Simulation summary

We ran ωB97X-D3(BJ) on gaseous SnHCl3⁻ (doublet, anion of: trichlorohydridotin) and found that its widest Cl–Sn–H angle is 96 degrees.